First-principles data

- CsRb₂SbF₆ (space group R3, No. 146): PBEsol mean electronic relative permittivity 2.377, long-wavelength refractive index (mean over directions) 1.542, birefringence (extraordinary less ordinary index) -0.026
- Si₂GeO₆ (space group Cc, No. 9): r²SCAN mean electronic relative permittivity 2.535, long-wavelength refractive index (mean over directions) 1.592